{"formula": "Cd6TiO8 (cadmium titanium oxide)", "sg": "Fm-3m, no. 225", "xc": "r2SCAN", "electron effective mass m* [m_0]": 0.23}
{"formula": "Cs4AuHCl2", "sg": "P2/m, no. 10", "case": "+1.5% uniaxial deformation along [010]", "xc": "HSE06", "remark": "without LO-TO splitting", "highest optical phonon frequency at Γ [1/cm]": 388}